A periodically ordered alloy containing 1 O_Si per 16 Si lattice sites in Si (elemental silicon) (Fd3̄m, No. 227) (charge-neutral Si₁₅O supercell, space group Imm2, sheared along [112̄] on the (111) plane, all other stresses zero) was studied in HSE06 on r2SCAN geometries (remark: the cell distorts with no load, and only one orientation of that was followed; on a coarse k-mesh that may miss the band edges), where its HOMO–LUMO gap at the maximum r2SCAN stress (zero if the dopant introduces carriers) equals 0.27 eV.

Within r²SCAN, a periodically ordered alloy containing 1 B_Al per 6 Al lattice sites in AlN (aluminium nitride) (P6₃mc, No. 186) (wurtzite, charge-neutral Al₅BN₆ supercell, space group P31m, (101̄0)[1̄21̄0] shear, other stress components relaxed) (remark: on a coarse k-mesh that may miss the band edges) is found to have a HOMO–LUMO gap at the maximum r2SCAN stress (zero if the dopant introduces carriers) of 4.34 eV.

the Σ83 (735)[11-2] symmetric tilt grain boundary in diamond-cubic Ge was studied in HSE (remark: from thin grains and few k-points, so it can be tenths of an eV off; may depend on the cell's size), where its computed forbidden gap equals 0.00 eV.